DFT results

La2NiO2 (space group I4/mmm, No. 139) (constrained to the La2NiN2 lattice) was studied in LDA, where its density of states within about 0.2 eV of the Fermi level equals 0.536 states/eV per atom.
BaAlIn2Ge (space group Imm2, No. 44) was studied in HSE06, where its density of states within about 0.2 eV of the Fermi level equals 0.275 states/eV per atom, its shear modulus (Hill average) equals 21.49 GPa, its Young's modulus (Hill average) equals 55.72 GPa, its Poisson's ratio (Hill average) equals 0.296, its longitudinal speed of sound in a polycrystal equals 3.586 km/s and its transverse speed of sound in a polycrystal equals 1.929 km/s.
Pb2CrO4 (space group I4/mmm, No. 139) was studied in HISS, where its density of states within about 0.2 eV of the Fermi level equals 0.117 states/eV per atom, its spin polarisation near the Fermi level equals 73.92 % and its largest spin moment on one atom equals 1.912 μB.
Within HSE06, MgAu2Sn (space group P4/mmm, No. 123) is found to have a density of states within about 0.2 eV of the Fermi level of 0.310 states/eV per atom.
Within HSE06, rhombohedral LaNiO3 is found to have a density of states within about 0.2 eV of the Fermi level of 0.233 states/eV per atom.
Within LDA, MgSc2ZrO (space group P4/mmm, No. 123) is found to have a density of states within about 0.2 eV of the Fermi level of 0.561 states/eV per atom, a shear modulus (Hill average) of 70.22 GPa, a Young's modulus (Hill average) of 174.2 GPa, an elastic constant C11 of 188.9 GPa, an elastic constant C12 of 68.07 GPa and an elastic constant C13 of 67.13 GPa.
Within optB88-vdW, HfCuGe (space group P4/nmm) is found to have a density of states within about 0.2 eV of the Fermi level of 0.334 states/eV per atom.
Within LDA, W6GeSi2 (space group P-62m, No. 189) (constrained to the Ti6GeSi2 lattice) is found to have a density of states within about 0.2 eV of the Fermi level of 0.633 states/eV per atom.
MgPt2 (space group P-62m) was studied in OFR2, where its density of states within about 0.2 eV of the Fermi level equals 0.454 states/eV per atom.
NaCa3Zn2 (space group P4mm, No. 99) was studied in PBEsol, where its density of states within about 0.2 eV of the Fermi level equals 0.727 states/eV per atom.
Within HSE06, Mn2CoSn (space group F-43m, No. 216) ((111) plane strained biaxially by +1%) is found to have a density of states within about 0.2 eV of the Fermi level of 0.433 states/eV per atom, an energy relative to the unstrained cell of 2.252 meV/atom and a mean in-plane stress, positive in tension of 2.096 GPa.
Within PBEsol, TiSnPtSe6 (space group P3m1, No. 156) is found to have a density of states within about 0.2 eV of the Fermi level of 0.203 states/eV per atom.